DFT results

## Mg3Sb2As2P2 in Cmm2
r2SCAN results
largest As–ligand distance in the first coordination shell: 2.790 Å